Simulation summary

Task: estimate the r2SCAN+rVV10 result for LaAlBi2 (space group #191).
Answer: formation energy from the elements -0.62 eV per atom

Task: estimate the r2SCAN+rVV10 result for C7H8BrNO2S (space group #14).
Answer: density of states effective mass for electrons 9.4 m₀, effective DOS N_c (T = 300 K) 7.3e+20 cm^-3, energy offset of the second conduction band from the first 0.00 eV, hole effective mass 14 m₀, hole DOS effective mass 12 m₀ and effective DOS N_v (T = 300 K) 1.1e+21 cm^-3

Task: estimate the r2SCAN+rVV10 result for Y6IrTe2 (space group #189).
Answer: formation energy from the elements -0.96 eV per atom

Q: What does DFT-HSE06 give for LaYO3 (space group Imma)?
A: The calculated E_g^dir is 5.21 eV and the calculated band gap with SOC is 5.21 eV.

Q: What does DFT-r2SCAN give for Hf3Fe2Zn (space group P4/mmm)?
A: The C11 is 231 GPa, the C12 is 81.3 GPa, the C13 is 90.2 GPa, the C33 is 217 GPa, the C44 is 59.3 GPa and the C66 is 64.8 GPa.

Task: estimate the r2SCAN+rVV10 shifted to the HSE06 gap result for CsAg2YBr6 (space group R3).
Answer: n(0) 1.93, ε_inf 3.74, optical constant n at 589 nm 1.99, static electronic birefringence 0.013, birefringence at a wavelength of 589 nm 0.016 and Abbe coefficient 22

Q: What does DFT-r2SCAN give for Ba3LaSb2O9 (space group #164)?
A: The Ba 5d projected DOS at the Fermi level (states/eV per Ba atom) is 0.004, the La 5d projected DOS at the Fermi level (states/eV per La atom) is 0.058, the La 4f projected DOS at the Fermi level (states/eV per La atom) is 0.021, the Sb 5s projected DOS at the Fermi level (states/eV per Sb atom) is 0.23, the Sb 5p projected DOS at the Fermi level (states/eV per Sb atom) is 0.072 and the O 2p projected DOS at the Fermi level (states/eV per O atom) is 0.058.

Q: What does DFT-r2SCAN give for Ho8CoIn3 (space group P63mc)?
A: The modulus of elasticity in shear is 34.1 GPa, the E is 85.3 GPa, the negative ratio of transverse to axial strain is 0.25, the density is 9.02 g/cm³, the bulk modulus B is 56.6 GPa and the universal anisotropy is 0.27.

Task: estimate the r2SCAN+rVV10 result for CsCrGeTe3 (space group P21/m).
Answer: average net Bader charge per Cs atom 0.77 e, average net Bader charge per Cr atom 1.05 e, average net Bader charge per Ge atom 0.30 e and average net Bader charge per Te atom -0.70 e

Q: What does DFT-HSE06 give for MgFe3Cr8O16 (space group #115)?
A: The magnitude of the largest Fe magnetic moment within atomic spheres is 3.33 μ_B and the magnitude of the largest Cr magnetic moment within atomic spheres is 2.48 μ_B.

Task: estimate the r2SCAN+rVV10 result for (H3O)2HfF6 (space group C2/c).
Answer: d_NN(O–H) 1.01 Å, d_NN(H–F) 1.44 Å and d_NN(Hf–F) 2.02 Å

Task: estimate the DFT-r2SCAN result for MgAuSb (space group #216).
Answer: Au 5d projected DOS at the Fermi level (states/eV per Au atom) 0.043, Sb 5s projected DOS at the Fermi level (states/eV per Sb atom) 0.037 and Sb 5p projected DOS at the Fermi level (states/eV per Sb atom) 0.11

Task: estimate the DFT-r2SCAN result for MgCo2Ga2 (space group #83).
Answer: C16 -20.1 GPa

Q: What does DFT-r2SCAN give for SrPd(SO4)2 (space group #148)?
A: The ∂E_g/∂p is 4.9 meV/GPa, the calculated band gap volume deformation potential is -0.32 eV, the calculated direct-gap volume deformation potential a_V is -0.38 eV, the d ln M/d ln V is 0.01 and the bulk modulus B is 65.6 GPa.

Q: What does DFT-r2SCAN give for TaNb12Sn3 (space group Pmmm)?
A: The C44 is 55.8 GPa, the C55 is 51.8 GPa and the C66 is 61.7 GPa.

Task: estimate the r2SCAN + spin-orbit coupling result for perovskite NaSbO3 (space group Pnma).
Answer: hole-band spin splitting 0.00 meV, k-linear spin-splitting coefficient of the valence band 0.00 eV Å, conduction-electron spin splitting 0.00 meV and spin-splitting parameter α of the conduction band 0.00 eV Å